Calculated properties

We ran DFT (r2SCAN) on an extra La atom in hydrogenated amorphous silicon, with 10% H (charge +2, Fermi level at mid-gap, mean over cells' lowest sites) (remark: not checked against measurements; a learned potential made the glass; charge or spin leaves the guest in some cells; the glass settled further in some cells) and found that its E<sub>sol</sub> (ref. bulk La) is -1.32 eV and its solution energy relative to a free La atom is -5.25 eV.
When Ru<sub>C</sub> in orthorhombic Mo<sub>2</sub>C [Pbcn, orthorhombic] is calculated with optB86b-vdW on r2SCAN geometries (remark: not checked against measurements), the heat of solution of ruthenium (references: bulk Ru, diamond-phase carbon) is 5.14 eV.
We ran PBE0-D3(BJ) on r2SCAN+rVV10 geometries on one CO2 molecule in Si<sub>40</sub>C<sub>44</sub>H<sub>60</sub> model of a-SiC:H at 42 at% H (most stable site in a single supercell, center 2.87 Å from the nearest unperturbed host atom, shortest guest–host distance d(O–H) = 2.44 Å) (remark: not checked against measurements; the glass is a bond-switching model; for the intact gas, which may also react with the glass) and found that its insertion energy (from the gas phase, negative when bound) is -0.40 eV.
We ran RPBE on r2SCAN geometries on an extra Ir atom in amorphous Ni55W45 (relaxed from the largest voids, mean over sites) (remark: not checked against measurements; a learned potential made the glass) and found that its E<sub>sol</sub> (ref. bulk Ir) is -0.32 eV and its insertion energy at the transition state of the easiest hop, with respect to bulk Ir is 1.67 eV.
We ran PBEsol on r2SCAN geometries on Ru on C's site in MoC [P-6m2] (remark: not checked against measurements; may not be converged with the cell's size) and found that its heat of solution of ruthenium (references: bulk Ru, diamond-phase carbon) is 7.11 eV.
When C trapped at a vacancy of Cu in CuAl2 [I4/mcm] (C next to 5 Al, including the vacancy's formation, C taken from CH4 with release of H2, removed Cu referred to the pure element) is calculated with RPBE on rescaled r2SCAN geometries (remark: not checked against measurements), the solution energy without ZPE correction is 3.30 eV and the E<sub>sol</sub> incl. r2SCAN ZPE is 2.75 eV.
When an V atom inserted into amorphous SiO<sub>2</sub> (charge state +3, E<sub>F</sub> at midgap, averaged over the lowest-energy site of each cell) is calculated with DFT (r2SCAN) (remark: not checked against measurements; a learned potential made the glass), the E<sub>sol</sub> (ref. bulk V) is 5.21 eV and the solution energy relative to a free V atom is 0.56 eV.
When Al<sub>Mo</sub> in hexagonal MoP [P-6m2, hexagonal] is calculated with RPBE on r2SCAN geometries (remark: not checked against measurements), the solution energy of Al relative to bulk Al and bulk Mo is 2.21 eV.
When one Ar atom in hydrogenated amorphous carbon (a-C:H, 36 at.% H, C<sub>96</sub>H<sub>54</sub> cell) (most stable site in a single supercell, center 2.4 Å from the nearest unperturbed host atom, shortest guest–host distance d(Ar–H) = 2.55 Å) is calculated with rev-vdW-DF2 on r2SCAN+rVV10 geometries (remark: not checked against measurements; the glass is a bond-switching model), the insertion energy (from the gas phase, negative when bound) is 0.04 eV.
We ran rev-vdW-DF2 on r2SCAN+rVV10 geometries on one H2O molecule in amorphous TiO2 (at one cell's lowest site, centred 2.39 Å from the nearest atom of the undisturbed glass, closest contact H to O 1.56 Å) (remark: not checked against measurements; a learned potential made the glass; for the intact gas, which may also react with the glass) and found that its insertion energy (from the gas phase, negative when bound) is -0.58 eV.
When Cu on Ti's site in TiC [Fm-3m] (rich limits set by the pure elements or spontaneous vacancies, ignoring other compounds) is calculated with optB86b-vdW on r2SCAN geometries (remark: not checked against measurements), the Cu impurity formation energy in the Ti-rich limit, referenced to bulk Cu is 5.31 eV and the Cu impurity formation energy in the C-rich limit, referenced to bulk Cu is 4.45 eV.
When titanium interstitial in amorphous TaN (inserted into the largest voids, then relaxed, average over sites) is calculated with RPBE on r2SCAN geometries (remark: not checked against measurements; a learned potential made the glass), the E<sub>sol</sub> (ref. bulk Ti) is -0.77 eV.